Calculated properties

CsRbCu2TiO4 [Ima2]; r²SCAN+rVV10; modulus of rigidity (G) 12 GPa; modulus of elasticity 32 GPa